Calculated properties

When a free-standing (001) film of 6 cation layers cut from antipolar orthorhombic (Pbca) ZrO2 (indexed on a 10.1 × 5.3 × 5.1 Å cell, bare, doped with 1 Ge for Zr per 53 Å² cell, dopants in the outermost cation layer) is calculated with r2SCAN+rVV10 (remark: not checked against measurements), the reaction energy for Ge doping that consumes rutile GeO$_{2}$ and yields monoclinic ZrO$_{2}$ is 0.021 eV per Ge and the doping-induced change in the vacuum level difference (dopant-side surface minus opposite surface) is 0.29 eV.